crystal & method & remark & Mo-P bond length in the transition state (breaking bond) [Å] & imaginary frequency of the transition state (magnitude, rigid slab) [cm^-1] & net QTAIM charge on the adsorbate in the transition state [e] & change in forward activation energy on including zero-point energy [eV] \\
\hline
Mo(PF3)3* → Mo(PF3)2* + PF3* on the Mo/N-terminated β-Mo2N(001) surface & rev-vdW-DF2 & an earlier saddle may be higher; further bonds break past the saddle & 3.85 & 23 & -1.20 & -0.05 \\